Relaxed structures from a DFT study of N on O's site near the interface of Al2O3 on Al0.25Ga0.75N(0001)

They can include metastable forms and reference structures, such as a clean host or a free molecule. Learned potentials proposed many of the starting structures, and made any amorphous part.

A periodic cell (Al71Ga56H4N76O78, net moment 1 μB), relaxed in HSE06:
285
Lattice="11.4785 0 0 -0.4415 11.47 0 -0.3357 -0.4538 23.5157" pbc="T T T"
N 3.489 0.894 0.022
N 5.573 3.184 0.046
N 2.52 4.009 0.11
N 7.84 5.496 0.077
N 0.8 10.095 0.07
N 0.354 1.689 0.211
N 8.723 2.406 0.163
N 10.95 4.793 0.165
N 4.704 6.297 0.212
N 6.918 8.601 0.194
N 6.533 0.169 0.325
N 1.73 7.086 0.29
N 10.039 7.846 0.322
N 3.945 9.335 0.262
N 9.115 10.932 0.321
Al 5.17 1.463 0.737
Ga 2.181 2.188 0.728
Ga 7.342 3.721 0.703
Ga 10.472 2.998 0.784
Ga 4.313 4.468 0.77
Ga 1.23 5.261 0.83
Ga 9.562 6.011 0.83
Ga 6.532 6.772 0.789
Ga 2.565 10.631 0.767
Ga 10.954 11.343 0.816
Al 8.28 0.722 0.887
Al 3.482 7.582 0.858
Ga 0.351 8.357 0.86
Ga 8.666 9.103 0.899
Al 5.661 9.842 0.872
N 5.165 1.398 2.677
N 2.147 2.175 2.702
N 10.507 2.971 2.725
N 7.391 3.73 2.695
N 4.308 4.493 2.728
N 6.516 6.801 2.74
N 3.392 7.564 2.742
N 2.545 10.672 2.725
N 8.236 0.686 2.763
N 1.235 5.306 2.773
N 9.602 6.018 2.776
N 0.385 8.309 2.798
N 8.719 9.095 2.815
N 5.655 9.895 2.754
N 10.942 11.374 2.755
Al 6.497 0.186 3.346
Al 3.436 0.935 3.341
Ga 5.631 3.197 3.328
Ga 0.361 1.699 3.366
Ga 8.724 2.477 3.369
Ga 2.545 3.977 3.357
Ga 10.942 4.751 3.394
Ga 7.822 5.505 3.372
Ga 4.746 6.286 3.36
Al 1.676 7.05 3.386
Ga 10.06 7.812 3.394
Ga 6.948 8.582 3.412
Ga 3.863 9.371 3.355
Ga 0.803 10.119 3.403
Ga 9.156 10.893 3.402
N 6.518 0.181 5.244
N 3.399 0.899 5.255
N 0.306 1.723 5.318
N 8.775 2.478 5.322
N 5.641 3.216 5.282
N 2.539 3.977 5.304
N 10.919 4.709 5.348
N 7.803 5.545 5.322
N 4.79 6.316 5.314
N 1.659 7.038 5.28
N 10.027 7.84 5.341
N 3.836 9.389 5.302
N 0.819 10.128 5.345
N 6.982 8.563 5.361
N 9.164 10.841 5.351
Ga 8.279 0.683 5.939
Ga 5.171 1.431 5.905
Ga 7.408 3.734 5.935
Ga 4.318 4.506 5.898
Ga 9.596 6.027 5.935
Al 6.525 6.808 5.921
Ga 3.425 7.584 5.921
Ga 0.341 8.329 5.942
Al 8.727 9.088 5.941
Ga 5.628 9.873 5.922
Al 2.546 10.633 5.926
Ga 11.383 -0.08 5.968
Ga 2.092 2.191 5.952
Al 10.497 2.959 5.956
Ga 1.217 5.255 5.957
N 5.158 1.447 7.849
N 4.271 4.494 7.833
N 6.529 6.809 7.809
N 8.744 9.1 7.835
N 2.562 10.605 7.82
N -0.064 -0.052 7.92
N 8.28 0.712 7.895
N 2.054 2.224 7.922
N 10.492 2.907 7.863
N 7.433 3.701 7.886
N 1.245 5.226 7.927
N 9.61 6.012 7.875
N 3.43 7.622 7.869
N 0.341 8.314 7.886
N 5.582 9.883 7.866
Ga 4.753 6.296 8.421
Ga 6.494 0.202 8.521
Ga 3.399 0.918 8.512
Al 0.323 1.689 8.547
Al 8.748 2.453 8.483
Ga 5.621 3.229 8.459
Al 2.571 3.968 8.474
Ga 10.901 4.716 8.513
Ga 7.833 5.523 8.488
Ga 1.675 7.054 8.507
Ga 10.05 7.796 8.51
Ga 6.952 8.624 8.452
Al 3.853 9.381 8.469
Ga 0.805 10.095 8.534
Ga 9.188 10.889 8.507
N 4.761 6.276 10.338
N 8.782 2.479 10.369
N 5.597 3.262 10.389
N 2.654 3.977 10.371
N 7.8 5.539 10.441
N 6.924 8.707 10.387
N 3.849 9.415 10.361
N 9.207 10.883 10.449
N 6.457 0.223 10.476
N 3.372 0.875 10.465
N 0.295 1.677 10.485
N 10.871 4.7 10.484
N 1.689 7.028 10.477
N 10.051 7.762 10.457
N 0.843 10.037 10.493
Ga 7.391 3.71 10.946
Ga 1.24 5.191 10.875
Ga 2.098 2.213 11.043
Al 4.377 4.553 10.989
Ga 6.487 6.874 10.971
Ga 3.49 7.602 10.964
Ga 8.738 9.112 11.003
Al 5.578 9.931 11.002
Ga 8.277 0.692 11.072
Ga 5.101 1.516 11.099
Al 10.471 2.933 11.074
Ga 0.334 8.251 11.144
Al 2.544 10.597 11.106
Ga -0.063 -0.187 11.174
Ga 9.535 6.014 11.172
H 8.348 0.701 12.613
O 4.742 4.755 12.746
O 1.175 4.98 12.698
O 6.569 7.376 12.736
O 5.285 9.98 12.737
O 7.316 3.339 12.773
O 3.881 7.503 12.764
O 9.057 8.953 12.828
O 4.682 1.969 12.899
O 1.857 2.398 12.888
O 10.433 2.997 12.916
O 2.542 10.754 12.898
O 9.01 6.131 13.028
O 0.216 7.837 13.04
O -0.26 10.682 12.972
Al 5.623 3.313 13.644
Al 8.123 7.665 13.555
Al 0.615 3.545 13.7
Al 5.276 8.373 13.69
Al 8.761 2.874 13.757
Al 4.037 6.052 13.772
Al 0.858 6.345 13.766
Al 10.565 9.173 13.945
Al 4.108 10.871 13.856
Al 1.139 11.074 14.148
Al 3.003 2.302 14.266
O 2.448 6.175 14.608
O 8.713 1.315 14.65
N -0.28 5.199 14.732
Al 9.317 5.749 14.802
O 6.951 8.604 14.75
O 5.599 0.411 14.87
O 4.174 3.584 14.869
O 5.083 6.835 14.925
O 4.218 9.382 14.864
O 3.152 0.619 14.996
O 8.989 4.009 15.049
O 9.59 7.612 15.016
O 0.464 0.714 15.059
O 6.687 2.931 15.114
O 0.719 9.582 15.108
O 9.466 10.204 15.112
O 1.496 3.01 15.224
Al 10.189 0.452 15.257
Al 7.07 1.131 15.467
O 7.51 5.901 15.558
Al 7.98 9.597 15.822
Al 6.486 7.288 15.999
Al 7.474 4.176 16.183
Al 4.559 0.765 16.366
Al 2.391 6.393 16.355
O 7.3 11.062 16.432
Al 0.7 1.906 16.494
Al 4.035 9.076 16.547
Al 4.344 3.895 16.602
Al -0.288 4.943 16.561
O 10.39 1.36 16.737
O 0.698 6.35 16.679
O 2.541 8.124 16.73
Al 0.972 9.073 16.765
O 9.662 5.8 16.919
Al 9.586 7.577 16.924
O 7.948 8.253 16.99
O 6.174 1.373 17.082
O 3.834 2.282 17.133
O 5.303 7.984 17.229
O 5.923 4.447 17.261
O 3.22 5.146 17.286
O 10.785 8.818 17.34
O 3.981 10.684 17.333
O -0.004 3.453 17.401
O 8.532 3.742 17.653
Al 9.603 2.383 17.903
Al 7.173 0.305 17.953
O 1.558 1.323 18.009
O 1.56 9.797 18.354
O 8.519 1.125 18.633
Al 9.033 5.291 18.61
Al 3.27 2.231 18.81
O 9.69 7.202 18.945
Al 5.062 7.606 18.944
Al 10.272 9.226 19.027
Al 1.542 -0.092 19.105
Al 5.869 4.558 19.08
O 5.92 10.728 19.117
O 2.126 3.606 19.225
Al 2.918 5.25 19.236
O 8.689 10.064 19.249
Al 4.103 10.583 19.233
O -0.62 10.949 19.209
Al 0.307 3.409 19.279
O 10.703 4.907 19.309
O 4.636 5.94 19.297
O 1.652 6.581 19.297
O 3.742 8.749 19.287
O 10.58 2.126 19.399
O 3.412 0.53 19.494
O 4.783 3.198 19.545
Al 1.948 8.383 19.526
Al 9.87 0.433 19.564
O 7.513 5.121 19.602
Al -0.206 6.61 19.71
Al 7.117 9.612 19.733
O 6.489 8.026 19.813
O 0.132 8.446 19.987
O 1.599 -0.355 21.027
O 6.722 2.037 21.228
O 0.526 3.575 21.187
O 3.022 5.076 21.169
O 3.991 10.538 21.21
O 9.312 0.563 21.289
O 3.393 2.217 21.438
Al 5.216 2.863 21.432
O 5.774 4.693 21.427
O 10.768 6.245 21.44
O 2.056 8.574 21.353
O 8.952 3.783 21.475
Al 7.576 5.048 21.547
O 7.236 9.683 21.504
Al 3.186 0.383 21.557
O 7.996 6.844 21.618
O 4.821 7.565 21.607
O 10.015 9.195 21.622
Al 0.486 9.517 21.641
Al 2.227 3.576 21.735
Al 8.332 2.055 21.789
Al 10.594 4.451 21.806
Al 6.615 8.003 21.766
Al 4.452 5.826 21.863
Al 3.671 8.929 21.911
Al 9.609 7.457 22.011
Al 8.751 10.412 22.014
H 0.003 1.211 22.709
H 6.222 -0.31 22.817
H 1.376 6.652 22.787

A periodic cell (Al71Ga56H4N76O78, charge -1), relaxed in HSE06:
285
Lattice="11.4785 0 0 -0.4415 11.47 0 -0.3357 -0.4538 23.5157" pbc="T T T"
N 3.483 0.883 0.012
N 5.573 3.171 0.048
N 2.526 3.997 0.096
N 10.948 4.778 0.136
N 7.836 5.484 0.083
N 0.798 10.085 0.061
N 0.353 1.679 0.201
N 8.72 2.396 0.159
N 4.705 6.289 0.225
N 6.914 8.594 0.2
N 6.53 0.16 0.323
N 1.733 7.077 0.289
N 10.03 7.845 0.297
N 3.948 9.328 0.263
N 9.114 10.93 0.31
Al 5.165 1.452 0.726
Ga 2.18 2.18 0.714
Ga 7.34 3.71 0.698
Ga 10.472 2.995 0.765
Ga 4.311 4.457 0.763
Ga 1.225 5.247 0.804
Ga 9.569 6.004 0.802
Ga 6.536 6.763 0.788
Ga 0.341 8.344 0.84
Ga 2.561 10.62 0.755
Ga 10.953 11.334 0.801
Al 8.278 0.713 0.879
Al 3.481 7.575 0.856
Ga 8.668 9.096 0.883
Al 5.661 9.834 0.871
N 5.163 1.386 2.671
N 2.146 2.164 2.692
N 10.507 2.96 2.712
N 7.391 3.718 2.692
N 4.307 4.482 2.723
N 6.517 6.792 2.74
N 3.391 7.556 2.739
N 2.543 10.662 2.716
N 10.941 11.364 2.744
N 8.235 0.675 2.757
N 1.234 5.294 2.756
N 9.605 6.009 2.758
N 0.383 8.299 2.784
N 8.72 9.086 2.804
N 5.654 9.886 2.753
Al 6.496 0.177 3.339
Al 3.434 0.924 3.332
Ga 5.629 3.186 3.318
Ga 2.543 3.967 3.344
Ga 3.86 9.362 3.348
Ga 0.36 1.689 3.353
Ga 8.727 2.466 3.357
Ga 10.942 4.741 3.377
Ga 7.826 5.495 3.358
Ga 4.745 6.276 3.35
Al 1.673 7.038 3.37
Ga 10.06 7.801 3.379
Ga 6.95 8.573 3.403
Ga 0.801 10.107 3.39
Ga 9.157 10.882 3.39
N 6.518 0.171 5.237
N 3.398 0.887 5.245
N 0.307 1.71 5.306
N 8.777 2.466 5.31
N 5.639 3.204 5.272
N 2.539 3.965 5.292
N 10.92 4.697 5.334
N 7.806 5.533 5.31
N 4.79 6.304 5.304
N 1.659 7.026 5.267
N 10.027 7.828 5.329
N 3.834 9.379 5.295
N 0.819 10.117 5.332
N 9.167 10.829 5.34
N 6.984 8.553 5.352
Ga 8.282 0.671 5.928
Ga 5.169 1.419 5.897
Ga 2.091 2.179 5.944
Al 10.499 2.946 5.945
Ga 7.408 3.721 5.92
Ga 4.316 4.495 5.888
Ga 1.218 5.243 5.945
Ga 9.599 6.014 5.923
Al 6.525 6.796 5.909
Ga 3.425 7.572 5.911
Ga 0.342 8.318 5.931
Al 8.728 9.077 5.931
Ga 5.628 9.861 5.912
Al 2.544 10.622 5.92
Ga 11.384 -0.092 5.961
N 5.154 1.433 7.839
N 4.27 4.483 7.821
N 6.529 6.797 7.795
N 8.746 9.09 7.823
N 2.56 10.593 7.814
N -0.061 -0.066 7.912
N 8.285 0.697 7.881
N 2.054 2.211 7.911
N 10.496 2.892 7.85
N 7.433 3.685 7.867
N 1.249 5.213 7.911
N 9.613 5.997 7.863
N 3.433 7.611 7.858
N 0.344 8.304 7.874
N 5.583 9.869 7.854
Ga 5.62 3.217 8.446
Ga 4.754 6.283 8.415
Ga 6.954 8.61 8.442
Ga 6.498 0.189 8.502
Ga 3.394 0.905 8.515
Al 0.326 1.674 8.547
Al 8.749 2.44 8.469
Al 2.571 3.954 8.47
Ga 10.909 4.701 8.504
Ga 7.831 5.507 8.47
Ga 1.677 7.041 8.497
Ga 10.054 7.785 8.496
Al 3.852 9.37 8.463
Ga 0.806 10.082 8.539
Ga 9.193 10.876 8.505
N 8.78 2.465 10.349
N 4.764 6.262 10.333
N 6.467 0.209 10.448
N 5.595 3.251 10.371
N 2.656 3.961 10.36
N 7.797 5.519 10.416
N 10.056 7.751 10.436
N 6.928 8.693 10.374
N 3.85 9.407 10.353
N 9.215 10.869 10.447
N 3.365 0.862 10.464
N 0.296 1.658 10.48
N 10.883 4.681 10.47
N 1.697 7.018 10.456
N 0.842 10.021 10.498
Ga 7.388 3.692 10.938
Ga 1.251 5.184 10.882
Al 4.375 4.536 10.985
Ga 6.494 6.859 10.965
Ga 3.493 7.593 10.956
Ga 8.743 9.096 10.999
Al 5.583 9.924 10.983
Ga 8.28 0.68 11.059
Ga 5.11 1.496 11.075
Ga 2.094 2.207 11.07
Al 10.47 2.913 11.068
Ga 9.543 5.995 11.124
Ga 0.34 8.227 11.147
Al 2.542 10.584 11.121
Ga -0.055 -0.201 11.194
H 8.344 0.686 12.6
O 4.739 4.731 12.745
O 1.23 5.006 12.691
O 6.581 7.369 12.728
O 5.299 9.998 12.714
O 7.294 3.298 12.755
O 3.905 7.507 12.753
O 9.063 8.939 12.819
O 4.722 1.895 12.866
O 1.818 2.421 12.896
O 10.39 2.967 12.887
O 8.997 6.107 12.949
O 2.538 10.726 12.913
O 0.226 7.815 13.022
O -0.251 10.674 13.002
Al 5.596 3.262 13.637
Al 8.14 7.635 13.553
Al 8.741 2.837 13.737
Al 0.523 3.646 13.746
Al 5.295 8.391 13.674
Al 4.053 6.055 13.759
Al 0.861 6.327 13.812
Al 4.121 10.911 13.836
Al 10.579 9.149 13.943
Al 1.138 11.01 14.224
Al 2.899 2.298 14.309
Al 9.451 5.633 14.628
O 2.486 6.179 14.619
O 8.696 1.29 14.651
N -0.236 5.157 14.713
O 6.96 8.616 14.728
O 4.267 9.414 14.843
O 5.599 0.426 14.887
O 4.14 3.53 14.857
O 5.104 6.831 14.92
O 9.616 7.571 14.922
O 3.148 0.606 14.999
O 8.917 3.992 15.013
O 6.65 2.942 15.118
O 0.685 9.469 15.13
O 9.455 10.209 15.123
O 0.484 0.653 15.159
O 1.464 2.996 15.227
Al 10.198 0.466 15.287
Al 7.059 1.161 15.482
O 7.574 5.945 15.581
Al 7.946 9.641 15.806
Al 6.506 7.297 15.988
Al 7.479 4.219 16.156
Al 2.483 6.459 16.348
Al 4.552 0.784 16.367
O 7.274 11.083 16.45
Al 0.683 1.985 16.529
Al -0.131 5.167 16.528
Al 4.105 9.131 16.529
Al 4.325 3.886 16.585
O 10.366 1.534 16.686
O 0.783 6.691 16.732
Al 9.555 7.599 16.736
O 2.686 8.155 16.72
Al 0.931 8.763 16.764
O 7.958 8.279 16.954
O 6.164 1.405 17.098
O 3.809 2.283 17.141
O 9.789 5.894 17.058
O 5.901 4.465 17.231
O 5.356 8.018 17.228
O 3.192 5.139 17.279
O 4.013 10.711 17.344
O 0.127 3.647 17.418
O 10.7 8.765 17.372
O 8.524 3.83 17.655
Al 9.532 2.44 17.912
Al 7.146 0.322 17.968
O 1.529 1.344 18.04
O 1.534 9.711 18.323
O 8.508 1.14 18.62
Al 9.061 5.375 18.673
Al 3.256 2.217 18.822
Al 5.07 7.611 18.93
Al 1.52 -0.151 19.047
Al 5.874 4.559 19.047
Al 10.216 9.153 19.061
O 5.912 10.747 19.141
Al 2.924 5.25 19.25
O 9.648 7.206 19.24
Al 4.102 10.579 19.238
O -0.642 10.917 19.18
O 10.573 2.147 19.344
Al 0.319 3.427 19.258
O 2.153 3.604 19.274
O 4.639 5.942 19.278
O 1.656 6.566 19.349
O 3.757 8.749 19.309
O 8.663 10.078 19.261
Al 9.875 0.435 19.536
O 3.4 0.506 19.48
O 4.802 3.194 19.537
O 10.677 4.893 19.473
Al 1.955 8.378 19.538
O 7.496 5.129 19.617
Al -0.191 6.614 19.809
O 6.486 8.033 19.821
Al 7.1 9.624 19.753
O 0.151 8.453 20.02
O 1.593 -0.374 21.004
O 6.719 2.017 21.227
O 0.534 3.516 21.194
O 3.033 5.069 21.183
O 3.996 10.538 21.218
O 9.32 0.573 21.271
O 3.407 2.198 21.423
Al 5.219 2.856 21.414
O 2.07 8.566 21.369
Al 3.174 0.368 21.537
O 8.936 3.774 21.479
O 5.765 4.678 21.45
Al 7.562 5.038 21.547
O 10.846 6.254 21.543
O 7.226 9.685 21.521
O 7.98 6.827 21.641
O 4.826 7.552 21.619
O 10.006 9.203 21.612
Al 0.487 9.506 21.627
Al 2.234 3.557 21.71
Al 10.601 4.441 21.746
Al 8.331 2.051 21.785
Al 6.615 7.996 21.771
Al 4.455 5.817 21.88
Al 3.681 8.923 21.91
Al 9.607 7.451 21.963
Al 8.751 10.419 21.999
H 0.005 1.208 22.698
H 6.219 -0.323 22.816
H 1.372 6.645 22.787
